compound & symmetry & theory & result \\
\hline
Ta₂V₄O₉ & P3̄c1 & r2SCAN+U & E_compound − E_competing phases -9 meV/atom \\
MgTi₄O₃ & R3̄m & DFT (r2SCAN) & E_compound − E_competing phases 32 meV/atom; total DOS at the Fermi energy 0.27 per eV per atom \\
TaVO₄ & I4₁md & r2SCAN+U & E_compound − E_competing phases 20 meV/atom \\
NaBO₂ & I4̄2d & hybrid DFT (HSE06) & E_compound − E_competing phases 81 meV/atom \\